Computed values

r²SCAN predicts that a (100)-oriented AlFeHf surface (Amm2, #38) has a specific surface energy of 1.94 J/m².

r2SCANh gives CaNb8O28Sn7 (C2, #5) a ΔH_f of -2.37 eV per atom.